Computed values

crystal & space group & system & theory & remark & result \\
\hline
Ta2Mo9 & P-1 & (001) surface, 13.6 Å film & EAM (force field) & - & surface energy 2.72 J/m² \\
HfZrCSi & P4/mmm & (110) surface, 12.5 Å film & hybrid DFT (HSE06) & doubtful & work function Φ 4.70 eV \\
CdZn$_{2}$SeTe$_{2}$ & #119 & (100)-oriented surface, slab thickness = 8.6 Å & HSEsol & doubtful: it includes the strain energy of another functional's geometry & surface energy 0.30 J/m² \\
TiNiAl$_{2}$ & #63 & - & DFT-PBEsol & - & elastic Debye temperature θ$_{D}$ 529.8 K \\